* Ru (No. 194), Cu-F complex (substitutional Cu and off-center substitutional F on two Ru sites), 3.44 Å pair in a 96-site cell, parent sites 3.79 Å apart, 2 host atoms common to both first shells, F–Ru coordination number 3: r2SCAN relaxation volume change ΔV_rel on pairing -0.1 Å^3, max. displacement of a matrix atom 0.06 Å, Bader charge on Cu 0.04 e, shortest Cu-Ru interatomic distance 2.64 Å, distance of the copper atom from its nominal lattice position 0.00 Å, Bader charge on F -0.68 e
* Al1 Ru1 (Pm-3m, cubic), F-O pair (F off-centre on a vacant Ru site and interstitial O), CsCl-type, 108 sites, 2.50 Å separation, no host atom shared as a neighbour, F surrounded by 2 Al and 1 Ru, O by 2 Al and 1 Ru: r2SCAN relaxation volume change ΔV_rel on pairing -1.2 Å^3, max. displacement of a matrix atom 0.29 Å, Bader charge on F -0.93 e, shortest F-Al interatomic distance 1.97 Å, distance of the fluorine atom from its nominal lattice position 0.96 Å, Bader charge on O -1.42 e
* Rh (Fm-3m, No. 225), substitutional-interstitial Ti-N pair (Ti on the Rh site), 3.38 Å pair in a 108-site cell, 3 host atoms common to both first shells, N–Rh coordination number 6: r2SCAN relaxation volume change ΔV_rel on pairing -0.2 Å^3, max. displacement of a matrix atom 0.11 Å, Bader charge on Ti 1.53 e, shortest Ti-Rh interatomic distance 2.64 Å, distance of the titanium atom from its nominal lattice position 0.07 Å, Bader charge on N -0.88 e
* Mo (Im-3m), Ru-Cl pair (Ru on Mo's site and Cl on Mo's site), 108-site supercell, 4.76 Å apart, on lattice sites 4.46 Å apart, sharing no host neighbours: r2SCAN relaxation volume change ΔV_rel on pairing 0.0 Å^3, max. displacement of a matrix atom 0.08 Å, Bader charge on Ru -0.82 e, shortest Ru-Mo interatomic distance 2.74 Å, distance of the ruthenium atom from its nominal lattice position 0.00 Å, Bader charge on Cl -0.79 e
* CuAl₂ (I4/mcm, No. 140), substitutional-interstitial Si-O pair (Si on the Cu site), θ structure, 96-site cell, d = 3.09 Å, 2 host atoms neighbouring both, O with 4 Al neighbours: r2SCAN relaxation volume change ΔV_rel on pairing 0.1 Å^3, max. displacement of a matrix atom 0.21 Å, Bader charge on Si -2.06 e, shortest Si-Cu interatomic distance 2.34 Å, distance of the silicon atom from its nominal lattice position 0.12 Å, Bader charge on O -1.82 e